Simulation summary

PBE run on LaAl2Ge2 (P-3m1, trigonal) finished: ΔEf = -0.47 eV/atom
r2SCAN+SOC run on ordered InTe0.5Se0.25S0.25 (Pm, monoclinic), freestanding sheet, 2L finished: theoretical Eg (direct) = 1.281 eV